First-principles data

When LaRhGe₃(110) surface [Pm3̄n] is calculated with DFT-r2SCAN, the surface energy is 0.9 J/m².

When CuH₂S₄(201) surface [C2/m] is calculated with r²SCAN+rVV10, the surface energy is 0.2 J/m².

When the (211) surface of Cs2UO4 [Pnma] is calculated with r²SCAN+rVV10 (remark: perhaps lowered by a distortion), the surface energy is 0.3 J/m².

We ran DFT-r2SCAN on Sc₂ZrTaOs₄(102) surface [P4/mmm] and found that its surface energy is 3.0 J/m².

We ran r²SCAN+rVV10 on CuI(021) surface [Cmcm] (remark: perhaps lowered by a distortion) and found that its surface energy is 0.2 J/m².

We ran DFT-r2SCAN on BaRu₂Al₉(202̄1) surface [P6/mmm] and found that its surface energy is 1.3 J/m².

When the (20-21) surface of Al5C3N [P63mc] is calculated with DFT-r2SCAN (remark: may be polar), the surface energy is 1.9 J/m².

When Fe₂VGa(210) surface [Fm3̄m] is calculated with r²SCAN+rVV10, the surface energy is 2.7 J/m².

When KBa₄Sr₃Bi₃Te₃(101) surface [P2₁/m] is calculated with r²SCAN+rVV10, the surface energy is 0.5 J/m².

When CdZn₃Te₄(310) surface [P4̄3m] is calculated with r²SCAN+rVV10 (remark: perhaps lowered by a distortion), the surface energy is 0.5 J/m².

When Sc₅AsS₆(010) surface [P1̄] is calculated with DFT-r2SCAN, the surface energy is 0.7 J/m².

We ran DFT-r2SCAN on ZrNiB₂(101) surface [Cmcm] (NM calculation) and found that its surface energy is 2.8 J/m².